{"compound": "Sr4SnO5", "space_group": "I4/mmm, No. 139", "method": "r2SCAN", "magnetic moment per atom [Bohr magnetons per atom]": 0.0}
{"compound": "Ni3Fe2SnO8", "space_group": "P2/m", "method": "r²SCAN+U", "theoretical VBM–CBM gap [eV]": 2.1}